First-principles data

According to r2SCAN, AlAgCo$_2$ in P3m1 (+2% [1$\bar{1}$00] uniaxial strain) has a density of states within about 0.2 eV of the Fermi energy of 0.448 states/eV per atom, a mean Fermi velocity ⟨v$_F$⟩ of 4.171 10⁵ m/s, a spin polarization around the Fermi energy of -38.04 %, a largest single-site spin moment (m$_{max}$) of 2.089 Bohr magnetons, a strain energy per atom of 2.389 meV per atom and an axial stress under uniaxial loading (tensile positive) of 3.079 GPa.